LiAu$_4$F$_5$(130) (I4, No. 79); r2SCAN+rVV10 (remark: perhaps lowered by a distortion); surface energy: 0.33 J/m²
P$_4$O$_3$S$_6$(10$\bar{1}$) (P2$_1$/m, No. 11); r2SCAN+D4; surface energy: 0.13 J/m²
Cs$_3$NbCl$_8$(11$\bar{2}$2) (P6$_3$mc, No. 186); r2SCAN+rVV10 (remark: perhaps lowered by a distortion); surface energy: 0.25 J/m²
Mg$_3$Te$_2$Se(22$\bar{1}$) (Cc, No. 9); r2SCAN; surface energy: 0.53 J/m²
Zr$_4$Ir(210) (I4/m, No. 87); r2SCAN+rVV10; surface energy: 1.97 J/m²
Y$_2$(SeO$_3$)$_2$(SeO$_4$) (C2/c, No. 15), (110) surface; r2SCAN; surface energy: 0.24 J/m²
HoNiAl(10$\bar{1}$0) (P$\bar{6}$2m, No. 189), no spin; r2SCAN; surface energy: 1.60 J/m²
cubic NiAs$_2$(111), no spin; r2SCAN; surface energy: 1.13 J/m²
cubic MgZrF$_6$(100); r2SCAN (remark: may be polar); surface energy: 1.95 J/m²
POBr$_3$(122) (Pnma, No. 62); r2SCAN+rVV10; surface energy: 0.14 J/m²
Sr$_3$MgO$_4$(010) (Amm2, No. 38); r2SCAN; surface energy: 0.80 J/m²
Ti$_3$CO(100) (C2/c, No. 15); r2SCAN; surface energy: 1.99 J/m²
SiClF$_3$(100) (P2$_1$, No. 4); r2SCAN+rVV10; surface energy: 0.09 J/m²
omega-Zr(10$\bar{1}$2) (P6/mmm, No. 191); r2SCAN; surface energy: 1.94 J/m²; vs observed: Zr (α (hcp), P63/mmc): mean surface energy 1.9 J/m²
Y$_4$AuGa$_{12}$(100) (Im$\bar{3}$m, No. 229); r2SCAN; surface energy: 1.10 J/m²
Sc$_5$Ge$_3$(10$\bar{1}$0) (P6$_3$/mcm, No. 193); r2SCAN; surface energy: 1.59 J/m²